ZrO2 + 6.25 at.% Ca + 12.5 at.% Ta (cation basis), orthorhombic Pbca, antipolar (zero external stress, random alloy modelled by one Zr26Ta4Ca2O64 SQS) was studied in r2SCAN+rVV10, where its average Bader charge per Ta atom equals 3.03 e, its average Bader charge per Zr atom equals 2.69 e, its average Bader charge per Ca atom equals 1.58 e and its average Bader charge per O atom equals -1.33 e. Within ωB97M-V//ωB97X-D3(BJ), gas-phase DEA to V(tBu)Cl3 giving VCl3 + tBu⁻ (remark: not checked against measurements) is found to have an E_th (thermochemical, 0 K) of 1.70 eV. Within r2SCAN+rVV10, diethylzinc on a clean rhenium (0001) surface (coverage 0.95 per nm², reacted: split into ZnC2H5 (on Re) and C2H5 (on Re), 1 Zn-C bond opened) is found to have a net Bader charge on the adsorbate's original atoms of -0.31 e and an adsorbate-induced work function change of -0.75 eV. Within HSE06 on r2SCAN geometries, the recoil ejection of F from the surface of Cl-terminated Si(111) (initially one Cl per surface Si) with 2.6 Cl atoms per nm² replaced by F (fluorine at a depth of 0.45 Å from the slab's highest atom, attached through 1 F–Si bond, recoiling perpendicularly outward, 0 K, 1.15 nm² cell) (remark: the same calculation in r2SCAN missed its lab check on differences between elements' cohesive energies) is found to have a vertical dissociation energy for removing a neutral fluorine atom at fixed geometry of 5.60 eV. A Ga atom (neighbours O at 1.83, 1.85 and 1.87 Å; H at 1.63 Å; nearest metal Zn at 2.97 Å; 1.63 Å from the defect) at an O vacancy holding two H (charge 0; as two H on metals; the missing O was bonded to 1 In, 1 Ga and 2 Zn; nearest metals Ga at 1.8 Å, Zn at 2.1 Å, In at 2.4 Å, Zn at 2.6 Å and Ga at 3.3 Å) in amorphous indium gallium zinc oxide with an atomic ratio of In:Ga:Zn = 1:1:4 was studied in LAK ΔSCF on r2SCAN geometries (remark: not checked against measurements; a learned potential made the glass), where its Ga 2p XPS binding energy shift vs. the mean over Ga atoms in the defect-free film equals 0.34 eV. a V_Si–H complex near the interface of HfO2 on Si(001) (d = 3.1 Å into Si, interface 1: upper Si(001)/HfO2) was studied in TASK (remark: one site in one model; one charge is only metastable; the same calculation in HSE06 missed its lab check), where its ε(-1/-2) − E_VBM, Si equals 1.34 eV. Within LAK on r2SCAN geometries, an O atom (bonded to 2 In and 1 Ga at 1.85 to 2.11 Å) in amorphous indium gallium zinc oxide with an atomic ratio of In:Ga:Zn = 1:1:2 (non-defective cell, melt-quench realization 7) (remark: such values missed their lab check; a learned potential made the glass) is found to have a C_Q(¹⁷O) of 4.84 MHz. The reaction Si-OH + HBr → Si-Br + H2O of one molecule with one Si-OH bond in amorphous SiO2 with one OH group to six Si (modelled as Si36O75H6) (at one 1.62 Å bond picked for a low transition state, with the attacked Si bonded to 4 O, and the leaving O to 1 H and 1 Si at an angle of 124° to the bond, in the product) was studied in r2SCAN+rVV10 (remark: the glass is a bond-switching model), where its d(Si–Br) between the attacked atom and the Br from the molecule equals 2.20 Å. Within r²SCAN, an O atom (bonded to 1 In and 2 Ga; 3.70 Å from the defect) at interstitial H (charge -1; as H on metal; nearest metals Ga at 1.7 Å, Ga at 1.8 Å, Ga at 2.7 Å, Ga at 2.9 Å and Zn at 3.2 Å) in amorphous indium gallium zinc oxide with an atomic ratio of In:Ga:Zn = 1:4:1 (remark: such values missed their lab check; a learned potential made the glass; usually not the lowest form at this charge) is found to have a C_Q(¹⁷O) of 5.88 MHz and a quadrupolar asymmetry of 0.51. A Zn atom (with a share of the trapped electrons; neighbours O at 1.94, 1.97 and 2.12 Å; nearest metal Ga at 2.47 Å; 1.73 Å from the defect) at an O vacancy holding one H (charge -1; as H on metal; the missing O was bonded to 1 In, 1 Ga and 1 Zn; nearest metals Ga at 1.5 Å, Zn at 1.7 Å, In at 2.3 Å, Zn at 3.0 Å and Zn at 3.3 Å) in amorphous InGaZnO4 of low density (5.24 g/cm³) was studied in r2SCAN ΔSCF (remark: not checked against measurements; a learned potential made the glass; it may ionize in a larger cell; metals trap two of the electrons, and in HSE06 such forms are almost never as stable as charge +1; without the cell's charged background, about 0.2 eV higher per unit of positive charge), where its Zn 2p XPS binding energy shift vs. the mean over Zn atoms in the defect-free film equals -0.54 eV. Within HSE06 on r2SCAN geometries, an O atom (bonded to 1 In and 2 Ga; to 2 In and 2 Ga without the defect; 2.89 Å from the defect) at an O vacancy (charge 0; the missing O was bonded to 2 In and 1 Ga; nearest metals Ga at 1.5 Å, In at 1.9 Å, In at 2.4 Å, In at 3.2 Å and Ga at 3.3 Å) in amorphous In-Ga oxide (In:Ga = 2:1) (remark: such values missed their lab check; a learned potential made the glass) is found to have a C_Q(¹⁷O) of 3.03 MHz. the pre-reaction complex of the gas-phase ligand exchange TiH2I2 + BH3 → TiH3I + BH2I (spin-zero state) was studied in ωB97X-D3(BJ), where its molar entropy at 298 K and 1 bar referenced to the isolated reactants equals -150.6 J/(mol K), its Ti–B bond length (additional bond between the reactants) equals 2.10 Å, its Mayer bond order for the additional inter-reactant Ti-B bond equals 0.67, its Ti–H bond length (additional bond between the reactants) equals 1.94 Å, its Mayer bond order for the additional inter-reactant Ti-H bond equals 0.29 and its H–B bond length (additional bond between the reactants) equals 1.26 Å. Within r²SCAN, an O atom (bonded to 2 In and 1 Zn; 3.25 Å from the defect) at an O vacancy with one H 6.0 Å away (charge -1; as H on metal; the missing O was bonded to 1 In and 2 Ga; the metals nearest to the vacant site are In at 2.0 Å, Zn at 2.3 Å, Ga at 2.5 Å, Ga at 3.0 Å and In at 3.1 Å) in amorphous indium gallium zinc oxide with an atomic ratio of In:Ga:Zn = 2:3:1 (remark: such values missed their lab check; a learned potential made the glass; it may ionize in a larger cell; metals trap two of the electrons, and in HSE06 such forms are almost never as stable as charge +1) is found to have a C_Q(¹⁷O) of 5.30 MHz and a quadrupolar asymmetry of 0.37. Within HSE06, the point defect Hg_Hf in monoclinic HfO2 (charge -1, spin 1/2, about C1 symmetry, nucleus: Hf with 7 O at 2.05 to 2.26 Å, 2.08 Å from the atom with the most spin) is found to have a net unpaired spin inside the atomic Voronoi polyhedron of -0.005 electrons and an atomic d spin population ρ_d (PAW sphere) of -0.005 electrons. Within PBEsol on HSE06 geometries, Be on Ga's site next to Mn on Ga's site in wurtzite GaN (P63mc) (charge +1, spin 1, about Cs symmetry, nucleus: Ga with 4 N at 1.92 to 2.02 Å, 3.16 Å from the atom with the most spin, mean of 2 alike) (remark: the isotropic part lacks core polarization) is found to have an isotropic hyperfine parameter a(⁶⁹Ga) of 34.2 MHz and a b(⁶⁹Ga) (axial hf term, A∥ = a + 2b) of 2.75 MHz. The etch step *TiF2 + HF(g) → *TiF2-F + H (on 1 O) (HF splitting its H-F bond) on fluorinated anatase TiO2(101) carrying 5.2 on-top (terminal) and 5.2 bridging F per square nanometre (cell area 1.16 nm²) was studied in HSE06-D3(BJ)//r2SCAN+rVV10, where its calculated thin-slab energy gap before the reaction step, taking surface states into account equals 4.07 eV, its vacuum-referenced highest occupied eigenvalue of the slab prior to the step equals -10.55 eV, its vacuum-aligned LUMO level of the starting slab equals -6.48 eV, its calculated thin-slab bandgap (transition state, surface states included) equals 4.06 eV and its calculated post-reaction thin-slab bandgap (products adsorbed, surface states included) equals 4.06 eV.